compound; symmetry; theory; result
triclinic C15H8OCl4; P1; HSE06; theoretical energy band gap 2.99 eV
triclinic Cs2Sn2Se3; P-1; r2SCAN+rVV10; volume per atom 38.1 Å³ per atom
alpha-TiNI; Pmmn; r2SCAN+rVV10; "B/G ratio 1.45; longitudinal wave speed c_L 4.29 km/s; shear wave velocity 2.57 km/s; average sound speed v_avg 2.84 km/s; Debye temp. 308 K; lower limit of lattice thermal conductivity 0.69 W m-1 K-1"
BaMg2Zr2O7; I4/mmm; r2SCAN; bulk elastic modulus 157 GPa
orthorhombic La3Rh2Ga2; Pbcm; r2SCAN; g(E_F) 0.50 per eV per atom
MgNiW2O8; P1; r2SCAN+U shifted to the HSE06 gap; "589 nm refractive index for polarization 30° off the c-axis 2.11; refractive index at 589 nm in a direction 31° from the a axis 2.17; n (λ = 589 nm, E at 29° to b) 2.26"
orthorhombic HfCoSi3; Cmmm; r2SCAN; "⟨q_Bader⟩(Hf) 1.70 e; ⟨q_Bader⟩(Co) -1.53 e; ⟨q_Bader⟩(Si) -0.05 e"
KAgBr4; C2/c; r2SCAN+rVV10; ΔE_f -0.79 eV per atom